DFT results

When W_Cr in A-site-ordered perovskite YCr4Cu3O12 (substitution level 1/8) is calculated with GGA-PBEsol, the substitution energy E_sub is -0.9 eV.
When Se_Si in chalcopyrite MgSiAs2 (substitution level 1/8) is calculated with r²SCAN+rVV10 (remark: doubtful: it includes the strain energy of another functional's geometry), the substitution energy E_sub is 2.2 eV.
We ran GGA-PBEsol on Pt_Ir in Ca2IrInN (P4/mmm, tetragonal) (substitution level 1/6) and found that its substitution energy E_sub is 0.0 eV.
We ran r²SCAN+rVV10 on As_P in MgHgSn2P4 (I-4, tetragonal) (substitution level 1/16) and found that its substitution energy E_sub is 0.0 eV.
When Sc_Ti (site 1 of 2) in Ti2TaNbC4 (P4mm, tetragonal) (substitution level 1/8) is calculated with PET-MAD-S 1.6 (machine-learned potential), the substitution energy E_sub is 0.6 eV.
When Li_As in Cu3AsS4 (P-43m, cubic) (substitution level 1/8) is calculated with optB88-vdW (remark: doubtful: it includes the strain energy of another functional's geometry), the substitution energy E_sub is -1.0 eV.
When La_Sr in SrCoGa5 (P4/mmm, tetragonal) (substitution level 1/4) is calculated with HSE, the substitution energy E_sub is -1.5 eV.
When Al substituting for Si (5-fold site) in Mg5Si3 (Fmmm) (1 in 12) is calculated with LDA, the substitution energy E_sub is 0.7 eV.
We ran HSE on K substituting for Ba in BaMnAl3 (Pm-3m) (1 in 8) (remark: doubtful: it includes the strain energy of another functional's geometry) and found that its substitution energy E_sub is 1.5 eV.
We ran HSE on Ti_V in TaNb4VN6 (R3, rhombohedral) (substitution level 1/4) and found that its substitution energy E_sub is -1.2 eV.
We ran GGA-PBEsol on Pb_Fe (next to 8 Fe) in Fe11Si5 (Pm-3m, cubic) (substitution level 1/22) and found that its substitution energy E_sub is 3.9 eV.
We ran HSE on As substituting for Se (site 6 of 6) in TiMo2Se6 (P3m1) (1 in 24) (remark: doubtful: it includes the strain energy of another functional's geometry) and found that its substitution energy E_sub is 1.6 eV.
We ran BEEF-vdW on Te_Sb in ordered ScAs0.5Sb0.5 (P6_3/mmc, hexagonal) (substitution level 1/8) (remark: doubtful: it includes the strain energy of another functional's geometry) and found that its substitution energy E_sub is -0.9 eV.
When Ti substituting for Sc in Sc2In2GaN5 (Immm) (1 in 6) is calculated with r²SCAN+rVV10, the substitution energy E_sub is 1.3 eV.
When Fe_Ni in NbNiB (P-62m, hexagonal) (substitution level 1/9) is calculated with r²SCAN, the substitution energy E_sub is 0.1 eV.
When Pd_Ta in L12 TaCo3 (Pm-3m, cubic) (substitution level 1/8) is calculated with r²SCAN, the substitution energy E_sub is 1.1 eV.
When Ce_La (19-fold site) in La2Ti2SiO9 (C2/m, monoclinic) (substitution level 1/4) is calculated with r²SCAN (remark: doubtful: it includes the strain energy of another functional's geometry), the substitution energy E_sub is 0.6 eV.
When In_Ge (site 1 of 3) in GeSiCSn (Cm, monoclinic) (substitution level 1/6) is calculated with r²SCAN, the substitution energy E_sub is 1.3 eV.
We ran GGA-PBEsol on Cd substituting for Co in delafossite PdCoO2 (R-3m) (1 in 7) and found that its substitution energy E_sub is 2.6 eV.
We ran r²SCAN+D3(BJ) on P_Se (site 3 of 3) in CdZn2Se3 (Cc, monoclinic) (substitution level 1/18) (remark: doubtful: it includes the strain energy of another functional's geometry) and found that its substitution energy E_sub is 2.3 eV.
When Al_Hg in Cu2HgI4 (P-42m, tetragonal) (substitution level 1/4) is calculated with LDA (remark: doubtful: it includes the strain energy of another functional's geometry), the substitution energy E_sub is 0.0 eV.
When Mo_Ge in stannite Cu2CdGeSe4 (I-42m, tetragonal) (substitution level 1/5) is calculated with PET-OMat-S (machine-learned potential), the substitution energy E_sub is 1.0 eV.
We ran PET-OMat-S (machine-learned potential) on vanadium at the hafnium position in CaY2HfAs4 (P2/m, monoclinic) (substitution level 1/4) and found that its substitution energy E_sub is 2.6 eV.
When Si_P (site 2 of 2) in Cd2Sn2P3Sb (C2, monoclinic) (substitution level 1/12) is calculated with rev-vdW-DF2 (remark: doubtful: it includes the strain energy of another functional's geometry), the substitution energy E_sub is 1.2 eV.
When Sb_S (site 3 of 3) in HfS3 (P2_1/m, monoclinic) (substitution level 1/24) is calculated with r²SCAN+D3(BJ)-ATM (remark: doubtful: it includes the strain energy of another functional's geometry), the substitution energy E_sub is 4.0 eV.
When Au substituting for Mg in Mg2Ti3AlS8 (R-3m) (1 in 4) is calculated with MACE-MPA-0 (machine-learned potential), the substitution energy E_sub is 2.0 eV.
We ran SevenNet-l3i5 (machine-learned potential) on Rb substituting for K (next to 6 Br) in K5HBr4 (I4/mmm) (1 in 15) and found that its substitution energy E_sub is 0.1 eV.
When Co_Pd in PdZn7 (Fm-3m, cubic) (substitution level 1/4) is calculated with HSE (remark: doubtful), the substitution energy E_sub is 2.1 eV.
We ran LDA on C_N (next to 1 Al and 3 Ga) in InGa3Al2N6 (P31m, trigonal) (substitution level 1/18) (remark: doubtful: it includes the strain energy of another functional's geometry) and found that its substitution energy E_sub is 4.5 eV.
We ran PET-OMat-S (machine-learned potential) on Pd_Rh (next to 1 Au and 6 La) in La6Rh2CoAu (R3, rhombohedral) (substitution level 1/8) and found that its substitution energy E_sub is 0.1 eV.
When Hf substituting for Y (site 3 of 3) in Mg4Y5Ag (P4/mmm) (1 in 20) is calculated with optB88-vdW (remark: doubtful: it includes the strain energy of another functional's geometry), the substitution energy E_sub is 1.1 eV.
When As_Fe in L21 MnFe2Si (substitution level 1/16) is calculated with GGA-PBEsol, the substitution energy E_sub is 2.7 eV.